Calculated properties

- FeMoV2 (space group Fm-3m): LDA volume 12.3 Å³/atom
- AlOSc3 (space group P6_3/mmc): r2SCAN E_f -1.55 eV per atom
- Sn4Ge7Pb (space group P3m1): PBEsol volume 28.1 Å³/atom
- Al2Pt3Sc (space group P4/mmm): r2SCAN D(E) averaged from about 0.2 eV below to about 0.2 eV above EF 0.390 states/eV per atom, unscreened plasma energy averaged over polarisation directions 6.421 eV, Drude plasma frequency for light polarized in the basal plane 7.093 eV, ħω_p,c 4.805 eV, direction-averaged ρλ 10.06 10⁻¹⁶ Ω m², in-plane ρ0 × λ (⊥ c) 8.017 10⁻¹⁶ Ω m²
- AlCu3Ni2 (space group P6/mmm): HSE12s (remark: doubtful: the k-mesh, or the interpolation on it, may be too coarse) D(E) averaged from about 0.2 eV below to about 0.2 eV above EF 0.329 states/eV per atom
- AgAuSn8 (space group C222): LDA E_f -0.04 eV per atom
- B2CaGeO6 (space group R-3): r2SCAN (remark: without LO-TO splitting) highest phonon wavenumber at q = 0 (without LO–TO splitting) 1247 cm^-1
- BiInNa2Te4 (space group P2/m): PBEsol volume 30.9 Å³/atom
- CuTi4 (space group I4/m): MACE-MPA-0 (machine-learned potential) (remark: without LO-TO splitting) highest phonon wavenumber at q = 0 (without LO–TO splitting) 200 cm^-1
- I4K2RbTl (space group P2/m): HSE06 calculated electronic band gap 4.29 eV
- AlGa7S8 (space group P3m1): rVV10 electron effective mass m* 0.19 m_e
- AgAuNi2Si4Sr2 (space group C222): LDA (remark: doubtful: it includes the strain energy of another functional's geometry) E_f -0.47 eV per atom
- MgSSeZn (space group R3m), (10-10) in-plane biaxial strain of -1.6%: HSE06 calculated minimum direct energy gap 3.055 eV
- Mg2LaBiO6 (space group R-3): PBEsol C13 75.01 GPa, C33 206.1 GPa, C44 61.87 GPa, VRH Poisson's ratio 0.280, longitudinal sound velocity vl (polycrystalline) 5.972 km s⁻¹, transverse sound velocity vt of the polycrystalline aggregate 3.303 km s⁻¹
- Ba2AlGa3Te8 (space group P-42m): HSE06 calculated electronic band gap 1.52 eV
- AlC3Ga2Zr6 (space group C2/m): HSE06 calculated electronic band gap 0.00 eV
- Ge2SSeTe2 (space group C2): r2SCAN calculated electronic band gap 0.44 eV
- BeCu2GeTe4 (space group I-42m): PBEsol E_f -0.11 eV per atom
- MgZr3 (space group I4/mmm), +1.5% biaxial strain in the (001) plane: LDA (remark: doubtful) average Fermi velocity 2.361 10⁵ m/s
- AgPd2Zn6 (space group P-62m): HSE06 D(E) averaged from about 0.2 eV below to about 0.2 eV above EF 0.237 states/eV per atom
- AsBa2I (space group R-3m): r2SCAN lowest zone-center optical phonon frequency (negative if imaginary) 55.47 cm^-1, isotropic average of the lattice thermal conductivity tensor at 300 K 1.700 W/m·K, κL (⊥ c, 300 K) 1.979 W/m·K, c-axis phonon thermal conductivity κph at T = 300 K 1.144 W/m·K, isotropic average of the lattice thermal conductivity tensor at 300 K in the absence of isotopic disorder 1.703 W/m·K
- LuAgCuZn3 (space group Amm2): r2SCAN D(E) averaged from about 0.4 eV below to about 0.4 eV above EF 0.390 states/eV per atom, frequency of the highest optical mode at Γ in the computed cell 265.3 cm^-1
- AgHgLiSiTe4 (space group I-4): PBEsol electron effective mass m* 0.08 m_e
- BaYZn4 (space group C2/m): PBEsol volume 22.8 Å³/atom